NiPtIr6 [P4/nmm, #129] was studied in PBEsol+DMFT, where its largest lasting moment of a d shell in the paramagnet equals 0.222 μB, its largest instantaneous moment of a d shell equals 1.077 μB and its mass enhancement of the quasiparticles equals 1.124.

Within PBEsol+DMFT, NbSn3Se8 [P3m1] is found to have a largest lasting moment of a d shell in the paramagnet of 0.332 μB, a largest instantaneous moment of a d shell of 1.730 μB and a mass enhancement of the quasiparticles of 1.236.

FeAsO4 (ferric arsenate) [I4_1/a, #88] (under 6 GPa) was studied in PBEsol+DMFT, where its largest lasting moment of a d shell in the paramagnet equals 4.742 μB and its largest instantaneous moment of a d shell equals 4.766 μB.

Within PBEsol+DMFT, CrAs2 (chromium diarsenide) [Pnn2, #34] (under 10 GPa) is found to have a largest lasting moment of a d shell in the paramagnet of 2.360 μB and a largest instantaneous moment of a d shell of 2.792 μB.

Within PBEsol+DMFT, MgSc2Fe [P4/mmm, #123] (biaxial ε∥ = -2%, (001) plane) is found to have a largest lasting moment of a d shell in the paramagnet of 0.145 μB, a largest instantaneous moment of a d shell of 1.649 μB and a mass enhancement of the quasiparticles of 1.122.

CrPt [P4/mmm, #123] (uniaxially strained by -3% along [001], zero transverse strain) was studied in PBEsol+DMFT, where its largest lasting moment of a d shell in the paramagnet equals 1.747 μB, its largest instantaneous moment of a d shell equals 2.651 μB and its mass enhancement of the quasiparticles equals 3.250.

D022 NbPd3 [I4/mmm, #139] was studied in PBEsol+DMFT, where its largest lasting moment of a d shell in the paramagnet equals 0.197 μB, its largest instantaneous moment of a d shell equals 1.772 μB and its mass enhancement of the quasiparticles equals 1.154.

Within PBEsol+DMFT, CoTe (cobalt(II) telluride) [I-4m2, #119] is found to have a largest lasting moment of a d shell in the paramagnet of 0.650 μB, a largest instantaneous moment of a d shell of 1.611 μB and a mass enhancement of the quasiparticles of 1.940.